With optB88-vdW//rev-vdW-DF2, we obtain for the reaction SiHF3* → SiF3* + H* on Si-terminated hexagonal MoSi2(10-11) (remark: the same calculation in rev-vdW-DF2 missed its lab check; the saddle is mainly another motion than the bond's breaking) a transition-state energy relative to the adsorbed reactant of 0.49 eV and a transition-state level on the energy profile, with the gas-phase reactant as zero of 0.19 eV.
With RPBE, we obtain for F at the Σ7 (21-30)[0001] symmetric tilt grain boundary in hcp Ru (1.64 solute atoms per nm²) (remark: the same calculation in r2SCAN missed its lab check) a ΔE_seg of the lowest-energy segregation site vs. the most stable bulk Ru site (negative = favourable) of -2.01 eV.
With transition-state theory on optB88-vdW//r2SCAN+rVV10, we obtain for the reaction [C8H17S]* + Ru(tmm)(CO)3 → [C8H17S]Ru(tmm)(CO)2* + CO (Ru(tmm)(CO)3 = tricarbonyl(trimethylenemethane)ruthenium) at a full inhibitor layer of 1-octanethiol (bound by OctSH → C8H17S* + ½ H2; 6.1 per nm²), less one molecule per cell, on clean (111) facet of Cu (1.48 nm² cell, gas at 10 Pa) (remark: not checked against measurements; a structure isn't fully relaxed; from a constrained structure, not a true saddle; other bonds change too; with estimated vibrations) an Arrhenius activation energy referenced to the adsorbed state at 250 °C of 3.32 eV, a log10 of the rate constant from the adsorbed state in s⁻¹ at 250 °C of -19.0 and a base-10 logarithm of the reactive sticking coefficient, 250 °C of -30.0.
Calculations on gaseous RuOCl3 (name: trichlorooxoruthenium) with ωB97X-D3(BJ) yield a vibrational zero-point energy of 0.191 eV, a minimum harmonic frequency ω_min of 80 cm-1 and a highest normal-mode frequency (harmonic) of 1071 cm-1.
Calculations on the first transition state in the aqueous cleavage of the Ge-H bond of Ge(GeH3)(OH)2-H (a cluster model of germanium) by HF2⁻ (3 further explicit waters, etchant at 1 mol/L, associative path; at this point: Ge-F forms) with ωB97M-V/SMD//B3LYP-D4 yield a Wiberg bond order (WBO) of the germanium–hydrogen bond to the leaving group of 0.90, an intrinsic atomic orbital (IAO) charge on the Ge center of 1.04 e, an IAO atomic charge on the departing H atom of -0.11 e and a Wiberg bond index of the forming Ge–F bond of 0.10.
With B2GP-PLYP-D3(BJ)//ωB97X-D3(BJ), we obtain for the gas-phase dissociative electron attachment e⁻ + Al(vinyl)3 → Al(vinyl)2 + C2H3⁻ (remark: not checked against measurements) a thermodynamic energy threshold E_thr at 0 K of 3.32 eV.
Calculations on gaseous TaH2F2⁻ (anion of: difluorodihydridotantalum) with ωB97M-V//ωB97X-D3(BJ) (remark: a ground state's spin is unsure) yield a spin degeneracy of the electronic ground state of 1.
With PBEsol at r2SCAN's lattice, we obtain for the complex formed by substitutional C on the O site and substitutional Zr on the Hf site (C_O–Zr_Hf) in monoclinic HfO2 (charge +3, at a 3-fold site of O, C1 symmetry, local vibrational mode: the highest of 2) (remark: its lab check passed, but had no case like this) a harmonic wavenumber of 1028 cm-1.
With DD-RSH-CAM, we obtain for Li on Y's site in cubic Y2O3 (Ia-3) (on the 8a site with 6 O neighbours at a mean 2.28 Å) (remark: this charge state isn't settled) a nearest-neighbor Li-O distance (charge state -1) of 2.05 angstrom, a magnitude of the Li displacement from its lattice site for defect charge -1 of 0.53 angstrom, a nearest-neighbor Li-O distance (charge state -2) of 2.15 angstrom and a magnitude of the Li displacement from its lattice site for defect charge -2 of 0.35 angstrom.
Calculations on an O atom (bonded to 1 In and 2 Ga; 3.36 Å from the defect) at interstitial H (charge -1; as H on metal; nearest metals Ga at 1.7 Å, Ga at 2.0 Å, Zn at 2.9 Å, Ga at 2.9 Å and Ga at 3.4 Å) in InGaZnO4 (amorphous, low density, 5.53 g/cm³) with r2SCAN (remark: such values missed their lab check; a learned potential made the glass; usually not the lowest form at this charge; includes a lasting rearrangement of the glass) yield a ¹⁷O NMR quadrupolar coupling parameter C_Q of 4.65 MHz and an asymmetry ηQ of the quadrupole coupling tensor of 0.41.
Calculations on H3PO4-induced splitting of TaO(OH)2-OTaO(OH)2 (Ta2O5 model cluster) at its Ta–O bond under aqueous conditions (3 further explicit waters, etchant at 1 mol/L, a path on which the metal first binds the new group) with r2SCAN-D4/SMD//B3LYP-D4 (remark: this method missed its lab check; includes the metal's uptake of water; the metal may hold too few waters; forms with a further bridge, which can be much lower, were left out) yield a Gibbs free energy of association of the separated reactants into the reactant complex at 25 °C of -81.6 kJ mol⁻¹, a Gibbs energy of activation Δ‡G for TS1 measured from the isolated reactants (formation of the Ta-O bond, 25 °C) of -66.8 kJ mol⁻¹, a relative free energy ΔG of IM1 at 25 °C (bond still intact, new ligand other than water at the metal centre, separated reactants taken as zero) of -102.3 kJ mol⁻¹, a ΔG(separated reactants → TS2) at 25 °C with 2 H transfers in TS2 of -79.0 kJ mol⁻¹, a Gibbs free energy of the second intermediate (bond intact, new non-water ligand on the metal) relative to the separated reactants at 25 °C of -103.3 kJ mol⁻¹ and a ΔG(separated reactants → Ta-O cleavage TS3) at 25 °C of -61.6 kJ mol⁻¹.
Calculations on fcc Rh(111) surface with one S adatom per surface cell (100 Å² surface cell) with r2SCAN yield a d(Rh–S), mean over bonds between added atoms and substrate of 2.24 angstrom.
With PBEsol, we obtain for Al0.75Sc0.25N (wurtzite), Ti content 12.5% of cation sites, compensating cation vacancies 4.17% of cation sites (stress-free, one quasi-random Al28Sc12Ti6N48 cell, single domain) (remark: the same calculation in r2SCAN+rVV10 missed its lab check; uncertain, as one strain is very soft) a piezoelectric tensor component d31 of -32.5 pm/V and a piezoelectric tensor component d15 of -1.2 pm/V.
With PBEsol, we obtain for Mo_5/NH-TiN(111) (full NH layer on the next N sites) (lowest form found, unreacted with the surface) (remark: the same calculation in r2SCAN+rVV10 missed its lab check; rests on an intact structure that is metastable against reacting with the surface; an idealized termination) a binding energy per atom relative to isolated adatoms (positive = bound) of 0.70 eV, an energy cost of splitting off one atom as an isolated adatom of 0.44 eV, an energy per atom above the bulk-metal reference of 2.25 eV, a per-atom atomisation energy of the adsorbed cluster into gas-phase atoms, leaving the clean slab of 4.87 eV and a fragmentation energy into adsorbed clusters of 3 and 2 atoms of 2.25 eV.
With r2SCAN+rVV10, we obtain for ZrCl4 on the (0001) face of β-Si3N4 with surface densities of 6.0 nm⁻² F and 6.0 nm⁻² NH (coverage 0.67 per nm², intact) a net charge of the adsorbed species by Bader partitioning of 0.03 e and an adsorption-induced change in vacuum level, ΔE_vac of 0.43 eV.
Calculations on wurtzite AlN co-doped with Mg (25% of cation sites) and Zr (25% of cation sites) (stress-free, one quasi-random Al24Mg12Zr12N48 cell) with PBEsol (remark: the same calculation in r2SCAN+rVV10 missed its lab check) yield a thickness-extensional coupling factor squared, k_t² of 35.4 %.
With r2SCAN, we obtain for bcc Mo(100) roughened by a half-monolayer strip of its own atoms between two straight steps (steps about 12.6 Å apart, 79 Å² surface cell) (remark: not checked against measurements; the bare face reconstructs in a wider cell) a share of surface-reflected electrons that conserve k∥ of 0.41 and an electron band-switching probability on reflection of 0.47.
With RPBE + transition-state theory with r2SCAN vibrations, we obtain for Si on Lu's site paired with one Lu vacancy in LuSi (Cmcm) (remark: the same calculation in r2SCAN missed its lab check on diffusion in compounds; its lowest form is 2 × Lu vacancy plus Si interstitial; a lower path may exist) a lg D of the migrating defect in the [010] direction (b axis), D in cm² s⁻¹, 300 °C of -17.9.
Calculations on gaseous SiH(CF3)⁻ (doublet, anion of: hydrido(trifluoromethyl)silicon) with ωB97X-D3(BJ) yield a Hirshfeld charge on Si of -0.41 e, a Hirshfeld charge on H of -0.15 e, a Hirshfeld partial charge of the trifluoromethyl (CF₃) ligand of -0.43 e, a Hirshfeld spin population on the Si atom of 0.85, a Hirshfeld spin population on the H atom of 0.04 and a CF3 Hirshfeld spin population of 0.11.
Calculations on the gas-phase dissociation InOF⁺ → InO⁺ (as loosely held pieces) + F with ωB97M-V//ωB97X-D3(BJ) (remark: not checked against measurements) yield a ΔE_diss(0 K) of 3.11 eV.
Calculations on the reaction Mo(CH3NCH2)* → Mo* + CH3NCH2* on Mo/N-terminated β-Mo2N(001) with RPBE//rev-vdW-DF2 (remark: this method puts whole depositions too far uphill) yield a reaction energy with each species adsorbed separately of 0.14 eV.
Calculations on the reaction Si-H + H2 → Si-H + H2 of one molecule with one Si-H bond in amorphous SiN:H network in which H makes up 20% of the atoms (Si44N62H26 cell) (at one 1.48 Å bond picked for a low transition state, with the attacked Si bonded to 1 H and 3 N, and the leaving H to 1 Si, in the product) with r2SCAN+rVV10 (remark: the glass is a bond-switching model) yield a r(Si_attacked–H_mol) for the molecule's attacking atom of 1.48 angstrom.
Calculations on Ag (r2SCAN structure) with LAK yield an average Fermi velocity of 15.3 ×10⁵ m/s.
With PBEsol + Boltzmann transport with a constant relaxation time, we obtain for BaOs4Sb12 skutterudite (r2SCAN structure) (remark: the same calculation in r2SCAN missed its lab check on Hall coefficients for a constant mean free path) an ordinary low-field Hall coefficient RH at 295 K (negative for electrons) of 2.46 ×10⁻¹⁰ m³/C.